{"compound": "1T-niobium disulphide", "system": "Si replacing S, 12.5% Si doping", "method": "MS1", "density of states within about 0.4 eV of the Fermi energy [states/eV per atom]": 0.477}
{"compound": "CsCl-type LuCd", "space_group": "Pm3̄m", "system": "(110) surface plane, 10.2 Å thick layer", "method": "PBEsol", "density of states within about 0.2 eV of the Fermi energy [states/eV per atom]": 1.181}
{"compound": "Al1 Nb3 Ru4", "space_group": "P4/mmm", "system": "(110) surface plane, 8.7 Å thick layer", "method": "PBEsol", "surface energy per unit area [J/m2]": 2.36}
{"compound": "Hf2Cr3Si", "space_group": "P63/mmc", "system": "Nb substituting for Hf, 1 in 12", "method": "HSE12s", "density of states within about 0.4 eV of the Fermi energy [states/eV per atom]": 0.634}
{"compound": "Sr3LaNi8", "space_group": "R3m", "method": "SevenNet-0 (machine-learned potential)", "GH [GPa]": 21.92, "E_Hill [GPa]": 60.73, "second-order elastic constant C11 [GPa]": 123.3, "second-order elastic constant C12 [GPa]": 72.35, "second-order elastic constant C13 [GPa]": 67.60, "second-order elastic constant C33 [GPa]": 131.7}
{"compound": "As1 Sb1 Sn1 Zn1", "space_group": "Cc", "system": "In replacing Sn, 1-in-8 replacement", "method": "r²SCAN+rVV10", "ΔE_sub [eV]": 0.00}
{"compound": "O1 Sb2 Sr2 Zn2", "space_group": "P6₃/mmc", "method": "r²SCAN+D3(BJ)-ATM", "calculated maximum gap around the Fermi energy [eV]": 0.896, "calculated E_LUMO − E_HOMO [eV]": 0.896}
{"compound": "Ir7 Rh3", "space_group": "C2/m", "system": "(010) surface plane, 3.8 Å thick layer", "method": "r²SCAN+SOC", "density of states within about 0.2 eV of the Fermi energy [states/eV per atom]": 1.772}
{"compound": "Al2 Ru1", "space_group": "I4/mmm", "method": "PBEsol", "volume per atom [Å^3/atom]": 13.7}
{"compound": "Mg3LaAl8", "space_group": "P3", "method": "r²SCAN+SOC", "density of states within about 0.4 eV of the Fermi energy [states/eV per atom]": 0.393}
{"compound": "Al5 Co4 Ta1", "space_group": "P4/mmm", "method": "r2SCAN", "formation energy per atom [eV/atom]": -0.49}
{"compound": "zinc-blende CdSe", "space_group": "F-43m", "system": "Ge substituting for Cd, 1 in 16", "method": "SevenNet-l3i5 (machine-learned potential)", "ΔE_sub [eV]": 1.15}
{"compound": "Ag1 B1 Pd1 Pt1", "space_group": "R3m", "system": "(112̄0) surface plane, 9.2 Å thick layer", "method": "r²SCAN+SOC", "density of states within about 0.2 eV of the Fermi energy [states/eV per atom]": 0.308}
{"compound": "Ag1 Li1 O4 S1", "space_group": "I4̄", "system": "Hg replacing Ag, 1-in-5 replacement", "method": "DD-r²SCANH", "remark": "doubtful", "calculated maximum gap around the Fermi energy [eV]": 3.392}
{"compound": "Ba1 Ga2 Pt1", "space_group": "R3̄m", "system": "(112̄0) surface plane, 8.6 Å thick layer", "method": "r2SCAN", "work function Φ [eV]": 3.16}
{"compound": "dithallium tritelluride", "space_group": "C2/c", "system": "(010) surface plane, 9.7 Å thick layer", "method": "HSE06", "VBM depth below vacuum [eV]": 4.93}
{"compound": "K1 La1 Na1 Nb1 O5", "space_group": "P4/nmm", "system": "Hf replacing Nb, 1-in-4 replacement", "method": "r2SCAN", "total spin moment per cell [Bohr magnetons]": 1, "maximum atom-resolved spin moment [Bohr magnetons]": 0.098}
{"compound": "Co4 Cu1 Ni1", "space_group": "P6̄", "system": "neutral Co-on-Ni antisite defect, 36-atom simulation cell", "method": "r2SCAN", "mean outward relaxation of the nearest neighbours around the defect [angstrom]": -0.001, "maximum atomic displacement in the host lattice [angstrom]": 0.021}
{"compound": "K2PtSb2", "space_group": "Cmcm", "system": "(010) surface, 14.5 Å film", "method": "PBEsol", "VBM depth below vacuum [eV]": 2.34}
{"compound": "Mn1 Ta2 W1", "space_group": "Pmma", "system": "(001) surface plane, 8.8 Å thick layer", "method": "HISS+SOC", "remark": "doubtful: it includes the strain energy of another functional's geometry", "surface energy per unit area [J/m2]": 3.45}
{"compound": "Mn5Si3-type Y₅Si₃", "system": "Sb replacing Si, 1-in-12 replacement", "method": "r²SCAN-L", "density of states within about 0.4 eV of the Fermi energy [states/eV per atom]": 0.615}
{"compound": "Ga1 In5 Sb6", "space_group": "C2", "method": "HISS+SOC", "electron effective mass m* [m_e]": 0.02}
{"compound": "Cu4 Ge1 Ni2 O10 Si1", "space_group": "Cm", "method": "r²SCAN+rVV10", "maximum atom-resolved spin moment [Bohr magnetons]": 1.696}
{"compound": "Sb1 Ti3", "space_group": "Pm3̄n", "system": "In replacing Sb, 1-in-8 replacement", "method": "r2SCAN", "ΔE_sub [eV]": 1.00}